Computed values

When a surface Ru atom (bonded to 9 Ru, and to 2 C of the adsorbate; 0.1 Å above the adsorbate-free surface's top heavy atom; one of 2 alike) beside intact adsorbed 3-hexyne on clean Ru(0001) surface (coverage 0.99 × 10¹⁴ cm⁻²) is calculated with r²SCAN ΔSCF on r²SCAN+rVV10 geometries (remark: its lab check passed, but had no case like this), the Ru 3d5/2 XPS peak position on a Fermi-referenced binding-energy scale calibrated with one measured line is 279.83 eV, the Ru 3d5/2 binding energy shift relative to the substrate peak is -0.16 eV, the initial-state part of BE(Ru 3d5/2) − BE(substrate Ru 3d5/2) is -0.14 eV and the Ru 3d5/2 core-level shift from the substrate line (final-state part only) is -0.02 eV.